A neutral Cu$_{Ir}$ center in IrCu$_{7}$ in Fm$\bar{3}$m, cubic (32-site supercell) was studied in r2SCAN+SOC, where its density of states within about 0.4 eV of the Fermi level equals 0.417 states/eV per atom.

Within SCAN+rVV10, a Li$_{Cr}$ center in B1 CrN (1-in-16 replacement) (remark: not the ground state) is found to have a density of states within about 0.4 eV of the Fermi level of 0.416 states/eV per atom, a spin polarisation near the Fermi level of 85.35 %, a net spin moment of the cell of 42.49 μB and a largest spin moment on one atom of 2.746 μB.

An In$_{Zn}$ center in BaSr$_{2}$Zn in C2/m, monoclinic (1-in-8 replacement) was studied in r²SCAN, where its density of states within about 0.4 eV of the Fermi level equals 0.957 states/eV per atom.

Within r²SCAN, a neutral Se$_{i}$ center in Pt$_{3}$TeS$_{2}$Se$_{3}$ in P3m1, trigonal (36-site supercell) is found to have a density of states within about 0.4 eV of the Fermi level of 0.229 states/eV per atom.

Within vdW-DF3-opt1, the NiBi$_{2}$ (110) surface in Pa$\bar{3}$, cubic (4.6 Å thick) (remark: doubtful: the average over energy may be far from the value at the Fermi level itself, and can even change the other way) is found to have a density of states within about 0.4 eV of the Fermi level of 0.586 states/eV per atom.

A Ga$_{Al}$ center in FeAlGe in P4$_{2}$/mmc, tetragonal (12.5% Ga-doped) was studied in HSE06, where its density of states within about 0.4 eV of the Fermi level equals 0.384 states/eV per atom.

Within PBEsol, Au$_{4}$Cu$_{2}$ZrPbTe$_{8}$ in Amm2, orthorhombic is found to have a density of states within about 0.4 eV of the Fermi level of 0.529 states/eV per atom, a highest zone-centre vibration of the computed cell of 203.0 cm⁻¹ and an energy of mixing from Au2CuPbTe4 and Au2CuZrTe4 in the I-42m structure of 1.591 meV/atom.

Within PBEsol+SOC, a Mn$_{Ir}$ center (14-fold site) in Zr$_{3}$Ir$_{4}$ in R$\bar{3}$, rhombohedral (1-in-16 replacement) is found to have a density of states within about 0.4 eV of the Fermi level of 0.670 states/eV per atom, a net spin moment of the cell of 4.576 μB, a largest spin moment on one atom of 3.767 μB and a largest orbital moment on one atom, in size of 0.040 μB.

Within HSE06, ScZrRuFe in F$\bar{4}$3m, cubic (remark: doubtful) is found to have a density of states within about 0.4 eV of the Fermi level of 0.417 states/eV per atom.

Within HSE06, Hf substituting for Ti in Ti2VMo2 in R-3m (1 in 14) is found to have a density of states within about 0.4 eV of the Fermi level of 0.856 states/eV per atom.

TaRu$_{3}$B in Pm$\bar{3}$m, cubic was studied in LDA, where its density of states within about 0.4 eV of the Fermi level equals 0.316 states/eV per atom.

Within PBEsol, CoGa$_{2}$ in Cmcm, orthorhombic is found to have a density of states within about 0.4 eV of the Fermi level of 0.418 states/eV per atom.

Within r2SCAN+rVV10, a neutral V$_{Co}$ center (site 3 of 3) in TaNbCo$_{4}$ in P$\bar{6}$m2, hexagonal (36-site supercell) is found to have a density of states within about 0.4 eV of the Fermi level of 1.173 states/eV per atom, a spin polarisation near the Fermi level of -13.35 %, a net spin moment of the cell of 39.95 μB and a largest spin moment on one atom of 1.751 μB.

Within MS0, V substituting for Mo (6-fold site) in WMo9Ge6 in C2 (1 in 18) is found to have a density of states within about 0.4 eV of the Fermi level of 0.625 states/eV per atom.

A Ru$_{In}$ center in blue gold (AuIn$_{2}$) (6.25% Ru-doped) was studied in r²SCAN, where its density of states within about 0.4 eV of the Fermi level equals 0.431 states/eV per atom.

Within PBEsol, a neutral Sn$_{i}$ center in SnGe in P3m1, trigonal (36-site supercell) (remark: doubtful: the cell, or its vacuum, may be too small for this result) is found to have a density of states within about 0.4 eV of the Fermi level of 0.281 states/eV per atom.